Computed values

Ga2B4As3Sb3 in P3m1, under biaxial strain of +2% in the (0001) plane by HSE -> calculated lowest direct band-gap energy E_dir 0.698 eV, E(ε) − E(0) 10.40 meV atom⁻¹, average in-plane normal stress (+ tensile, − compressive) 4.274 GPa
MgO in P3m1 by r²SCANh -> calculated lowest direct band-gap energy E_dir 5.090 eV [lab value: MgO (rock-salt, Fm-3m): band gap = 7.8 eV (approximate)]